Calculated properties

HSE12s run on CdZnS2 (space group I-42d) finished: theoretical band gap = 2.72 eV